Simulation summary

formula & symmetry & functional & cell volume per atom [Å³/atom] \\
\hline
Ti2Os3RuSi2 & Pn-3m & GGA-PBEsol & 13.3 \\
Sc4Y4As4Bi3Sb & R3m & GGA-PBEsol & 24.6 \\
Ru2Si & Pnma, no. 62 & GGA-PBEsol & 12.9 \\
Pd2Cu3Ga8 & Cmmm, no. 65 & GGA-PBEsol & 15.6 \\